DFT results

Compound  Symmetry  Case  Method  Remark  Result  experiment
PbCdSnSe₃  P3m1, no. 156  -  DFT (LDA)  doubtful: it includes the strain energy of another functional's geometry  formation energy -0.5 eV per atom  -
Re₅Fe₃  Cmmm, no. 65  -  MACE-MPA-0 (machine-learned potential)  -  bulk modulus 267 GPa  -
zinc oxide  R3m, no. 160  -  hybrid DFT (HSE06)  -  calculated band gap 2.4 eV  ZnO (phase not stated): band gap = 3.2 eV (probably optical gap)
ZrPt₆Ag  Cmmm, no. 65  atomic ordering with Cmmm symmetry  EAM (force field)  -  bulk modulus 192 GPa  -
A15 Cr₃Ir  -  +3% biaxial strain in (001), no Poisson relaxation  DFT (r2SCAN)  doubtful  mean distance to the nearest neighbour 2.372 Å  -
Na₂YAsO₄  P2/m, no. 10  -  DFT-PBEsol  -  lowest optical phonon at the zone centre (negative if imaginary) -265.9 cm⁻¹; mean electronic relative permittivity 4.804; long-wavelength refractive index (mean over directions) 2.192  -
tetragonal WO3  P4/ncc  +0.75% uniaxial strain along [001]  TPSSh  -  calculated smallest direct gap 1.831 eV; median energy of the optical transitions 5.486 eV  unstrained WO3 (P21/c): smallest direct gap = 3.5 eV (direct optical gap, photoelectrochemical)
Ti2TaNbNi2Ge10  I4/mmm  -  SevenNet-l3i5 (machine-learned potential)  -  formation energy -0.1 eV per atom  -
La2Sc6SbAs7  Imm2  on the lattice of Y2Sc6SbAs7  hybrid DFT (HSE06)  -  calculated band gap 0.0 eV  -
Nb₄AlGeC₂  P6̄m2, no. 187  -  hybrid DFT (HSE06)  -  bulk modulus 201 GPa  -
tungsten oxydichloride  C2/m, no. 12  -  rev-vdW-DF2  -  formation energy -1.5 eV per atom  WOCl2 (phase not stated): formation enthalpy = -648 kJ/mol (298 K)
Cu₃Al₂GaSe₆  C2, no. 5  -  rVV10  -  lowest optical phonon at the zone centre (negative if imaginary) 23.36 cm⁻¹  -
calcium orthostannate  Pbam, no. 55  +3% biaxial strain in (100), no Poisson relaxation  hybrid DFT (HSE06)  -  calculated band gap 4.2 eV  unstrained Ca2SnO4 (Pbam): band gap = 5.05 eV
AgLa₂O₃H  Immm, no. 71  -  r2SCAN+rVV10  -  density of states within about 0.2 eV of the Fermi level 0.103 states/eV per atom  -
Cs₃SeO₄F  I4/mcm, no. 140  -  SevenNet-0 (machine-learned potential)  -  volume 24 Å³ per atom  -
CsRbNa₂Cd₂O₄  C2, no. 5  -  TM  -  calculated band gap 1.3 eV  -
Sr3Al2Cd4  C2/m  -  DFT (r2SCAN)  -  density of states within about 0.2 eV of the Fermi level 0.467 states/eV per atom; shear modulus (Hill average) 23.10 GPa; Young's modulus (Hill average) 57.36 GPa; Poisson's ratio (Hill average) 0.242; longitudinal speed of sound in a polycrystal 3.680 km/s; transverse speed of sound in a polycrystal 2.148 km/s  -
AgAlPbSe₄  I4̄, no. 82  -  SCAN+rVV10  doubtful: it includes the strain energy of another functional's geometry  formation energy -0.4 eV per atom  -
Mo₃NbCN₃  Amm2, no. 38  -  DFT (r2SCAN)  -  formation energy -0.4 eV per atom  -
Y₂C₃N₆  R3̄c, no. 167  -  PET-OMat-S (machine-learned potential)  -  volume 16 Å³ per atom  -
ZrPd₂NiGe₂  P4̄m2, no. 115  -  DFT (r2SCAN)  -  lattice constant a 3.820 Å; lattice constant c 6.702 Å; density 8.625 g/cm³; mean distance to the nearest neighbour 2.596 Å  -
Mn₃Al₂B₂  Cmmm, no. 65  ferromagnetic order  HISS  -  density of states within about 0.4 eV of the Fermi level 0.210 states/eV per atom; spin polarisation near the Fermi level -28.72 %; largest spin moment on one atom 3.393 μB  -
Rb₂SnBr₂I₂  I4/mmm, no. 139  at the lattice parameters of Rb₂GeBr₂I₂  HSEsol  -  calculated band gap 0.9 eV  -
Cu₃PSSe₃  Cm, no. 8  -  DFT (r2SCAN)  -  hole mass (harmonic mean over directions) 0.286 m_e; shear modulus (Hill average) 31.60 GPa; Young's modulus (Hill average) 83.17 GPa; Poisson's ratio (Hill average) 0.316; longitudinal speed of sound in a polycrystal 4.750 km/s  -
TaNb2MoS8  Pmm2  -  TM  doubtful: it includes the strain energy of another functional's geometry  formation energy -1.1 eV per atom  -
InAlTe₂  I4/mcm, no. 140  -  hybrid DFT (HSE06)  doubtful: it includes the strain energy of another functional's geometry  formation energy -0.5 eV per atom  -
InBNP  C2/m, no. 12  -  hybrid DFT (HSE06)  -  mean electron effective mass 0.53 electron masses  -
Sn₂Cr₃S₈  C2/m, no. 12  -  DFT-PBEsol  -  density 4.179 g/cm³; mean distance to the nearest neighbour 2.387 Å; lattice constant a 12.80 Å; lattice constant b 7.124 Å; lattice constant c 5.993 Å; β of the conventional cell 109.1 °  -
HfTa₂SiC₄  P3m1, no. 156  -  PET-OMAD-S (machine-learned potential)  -  volume 13 Å³ per atom  -
Y₅CoAu₄  P4/mmm, no. 123  -  hybrid DFT (HSE06)  doubtful: it includes the strain energy of another functional's geometry  formation energy -0.8 eV per atom  -
Ca2LaTaO6  P21/c  -  MACE-MPA-0 (machine-learned potential)  -  lowest optical phonon at the zone centre (negative if imaginary) -41.13 cm⁻¹  -
PbMn6Te7  R3m  -  DFT (r2SCAN)  -  net magnetic moment 2.1 μB per atom  -